crystal & space group & theory & formation energy [eV atom⁻¹] \\
\hline
trigonal GaSi$_{2}$HS & P3m1 & rev-vdW-DF2 & -0.2 \\
hexagonal Ta$_{4}$InGeN$_{2}$ & P$\bar{6}$m2 & PBEsol & -0.6 \\
Ag2LiAsTe4 & I-4 & HSE06 & -0.2 \\
hexagonal ThIn$_{2}$F$_{6}$ & P$\bar{6}$2m & PBEsol & -3.0 \\
Cu2GaAlTe2Se2 & C2 & r2SCAN & -0.5 \\
orthorhombic VCu & Cmmm & PET-OMAD-S (machine-learned potential) & 0.2 \\
tetragonal Hf$_{3}$Mo$_{2}$Pd & P4/mmm & r2SCAN & -0.3 \\
Mg2CdHgS3Se & Pm & HSE06 & -1.0 \\
tetragonal YZnPO & P4/nmm & MACE-MPA-0 (machine-learned potential) & -1.9 \\
Cd4Se2STe & Pm & mBEEF & -0.6 \\
trigonal lithium aluminum telluride & P$\bar{3}$m1 & AM05 & -0.6 \\
Ba4Hg & I4/m & PBEsol & -0.2 \\